According to transition-state theory on optB88-vdW//r2SCAN+rVV10, the reaction HfCp(NMe2)3 → Hf(C5H5)(NMe2)2* + NMe2* (HfCp(NMe2)3 = (cyclopentadienyl)tris(dimethylamido)hafnium) at a full inhibitor layer of 2,2,6,6-tetramethyl-3,5-heptanedione (enol) (bound by Hthd → C11H19O2* + ½ H2; 1.3 per nm²) on bare W(110) slab (1.48 nm² cell, gas at 10 Pa) (remark: not checked against measurements; from a constrained structure, not a true saddle; the final products' energy is unknown; the inhibitors move aside, over an unknown barrier; with estimated vibrations) has a log10 of the net rate per site in s⁻¹ at 150 °C, for this reaction in the absence of competing ones of -36.8, a log10 of the net rate per site in s⁻¹ at 250 °C, for this reaction in the absence of competing ones of -31.2 and a log10 of the net rate per site in s⁻¹ at 350 °C, for this reaction in the absence of competing ones of -27.3.
According to transition-state theory on optB88-vdW//r2SCAN+rVV10, the reaction Ru(dmbd)(CO)3 → Ru(dmbd)(CO)2* + CO* (Ru(dmbd)(CO)3 = tricarbonyl(2,3-dimethylbutadiene)ruthenium) at a full inhibitor layer of 3-hexyne (bound by hexyne → C6H9* + ½ H2; 2.7 per nm²) on bare Cu(111) (1.48 nm² cell, gas at 10 Pa) (remark: not checked against measurements; the product can fall back, so it assumes a further step that takes 1 s; with estimated vibrations) has a log10 of the net rate per site in s⁻¹ at 150 °C, for this reaction in the absence of competing ones of -19.3, a log10 of the net rate per site in s⁻¹ at 250 °C, for this reaction in the absence of competing ones of -18.8 and a log10 of the net rate per site in s⁻¹ at 350 °C, for this reaction in the absence of competing ones of -18.4.
At the transition-state theory on rev-vdW-DF2//r2SCAN+rVV10 level, the reaction [C2H5S]* + MoO2Cl2 → Cl* + [C2H5S]MoO2Cl at a full inhibitor layer of ethanethiol (bound by EtSH + OH* → C2H5S* + H2O; 4.5 per nm²) on a-Al2O3 with an OH site density of 7.2 sites/nm² (1.11 nm² cell, gas at 10 Pa) (remark: not checked against measurements; one patch of a glass that a learned potential made; the slab has a lower form; with estimated vibrations) shows a log10 of the net rate per site in s⁻¹ at 250 °C, for this reaction in the absence of competing ones of 0.5, a log10 of the net rate per site in s⁻¹ at 400 °C, for this reaction in the absence of competing ones of 0.0 and a log10 of the net rate per site in s⁻¹ at 550 °C, for this reaction in the absence of competing ones of -0.3.
At the transition-state theory on rev-vdW-DF2//r2SCAN+rVV10 level, the reaction Mo(C6H6)* + H2 → Mo(H2)* + C6H6 (with the co-reactant's H-H bond parted) on amorphous Si3N4 with 4.3 NH2 and 4.3 NH per nm², carrying the product of Mo(C6H6)2 → Mo(C6H6)* + C6H6 (1.16 nm² cell, gas at 10 Pa) (remark: not checked against measurements; a higher saddle may lie on the way; a lower path may exist; a structure isn't fully relaxed; includes a rearrangement of the surface; its edge-sharing tetrahedra may be unusually reactive; its electronic state is in doubt; one patch of a glass that a learned potential made; the adsorbed molecule has a nearly broken bond; the adsorbed product is no minimum; the precursor's own reaction is doubtful; the products lie above the transition state; the saddle may be that of another motion; the slab has a lower form; with estimated vibrations) shows a log10 of the net rate per site in s⁻¹ at 150 °C, for this reaction in the absence of competing ones of -21.8, a log10 of the net rate per site in s⁻¹ at 250 °C, for this reaction in the absence of competing ones of -17.2, a log10 of the net rate per site in s⁻¹ at 350 °C, for this reaction in the absence of competing ones of -14.1 and a log10 of the net rate per site in s⁻¹ at 450 °C, for this reaction in the absence of competing ones of -11.9.
According to transition-state theory on HSE06-D3(BJ)//r2SCAN+rVV10, the reaction Ru(EtCp)2 → C14H17Ru* + H* (by C-H scission; Ru(EtCp)2 = bis(ethylcyclopentadienyl)ruthenium) at a full inhibitor layer of butanethiol (bound by BuSH + OH* → C4H9S* + H2O; 5.7 per nm²) on wz-CoO(0001) with 5.7 bridging OH nm⁻², as a model of the native oxide on cobalt (1.40 nm² cell, gas at 10 Pa) (remark: not checked against measurements; from a constrained structure, not a true saddle; the final products' energy is unknown; with estimated vibrations) has a log10 of the net rate per site in s⁻¹ at 150 °C, for this reaction in the absence of competing ones of -75.9, a log10 of the net rate per site in s⁻¹ at 250 °C, for this reaction in the absence of competing ones of -61.6 and a log10 of the net rate per site in s⁻¹ at 350 °C, for this reaction in the absence of competing ones of -51.9.
At the transition-state theory on rev-vdW-DF2//r2SCAN+rVV10 level, the reaction [C5HF6O2]* + HfCp(NMe2)3 → NMe2* + [C5HF6O2]Hf(C5H5)(NMe2)2* (HfCp(NMe2)3 = (cyclopentadienyl)tris(dimethylamido)hafnium) at a full inhibitor layer of hexafluoroacetylacetone (enol) (bound by Hhfac + OH* → C5HO2F6* + H2O; 2.5 per nm²) on a-HfO2 with an OH site density of 6.7 sites/nm² (1.19 nm² cell, gas at 10 Pa) (remark: not checked against measurements; from a constrained structure, not a true saddle; one patch of a glass that a learned potential made; the final products' energy is unknown; with estimated vibrations) shows a log10 of the net rate per site in s⁻¹ at 150 °C, for this reaction in the absence of competing ones of -53.0, a log10 of the net rate per site in s⁻¹ at 250 °C, for this reaction in the absence of competing ones of -44.2 and a log10 of the net rate per site in s⁻¹ at 350 °C, for this reaction in the absence of competing ones of -38.3.
According to transition-state theory on r2SCAN+rVV10, the reaction [C4H10O3P]* + Ru(chd)(CO)3 → [C4H10O3P]Ru(chd)(CO)2* + CO (Ru(chd)(CO)3 = tricarbonyl(1,3-cyclohexadiene)ruthenium) at a full inhibitor layer of butylphosphonic acid (bound by BuPO3H2 + OH* → PC4H10O3* + H2O; 3.4 per nm²) on a-SiO2 with an OH site density of 4.1 sites/nm² (1.45 nm² cell, gas at 10 Pa) (remark: not checked against measurements; from a constrained structure, not a true saddle; one patch of a glass that a learned potential made; the slab has a lower form; with estimated vibrations) has a log10 of the net rate per site in s⁻¹ at 150 °C, for this reaction in the absence of competing ones of -14.0, a log10 of the net rate per site in s⁻¹ at 250 °C, for this reaction in the absence of competing ones of -11.4 and a log10 of the net rate per site in s⁻¹ at 350 °C, for this reaction in the absence of competing ones of -9.6.
According to transition-state theory on optB88-vdW//r2SCAN+rVV10, the reaction Hf(NEtMe)4 → C12H31HfN4* + H* (by C-H scission, with the H going to the surface's N; Hf(NEtMe)4 = tetrakis(ethylmethylamido)hafnium) on pristine TiN(100) (1.16 nm² cell, gas at 10 Pa) (remark: r2SCAN+rVV10 missed its lab check on sticking probabilities; crowded by its periodic images; the product can fall back, so it assumes a further step that takes 1 s; with estimated vibrations) has a log10 of the net rate per site in s⁻¹ at 150 °C, for this reaction in the absence of competing ones of -13.9, a log10 of the net rate per site in s⁻¹ at 250 °C, for this reaction in the absence of competing ones of -11.4, a log10 of the net rate per site in s⁻¹ at 350 °C, for this reaction in the absence of competing ones of -9.9 and a log10 of the net rate per site in s⁻¹ at 450 °C, for this reaction in the absence of competing ones of -11.2.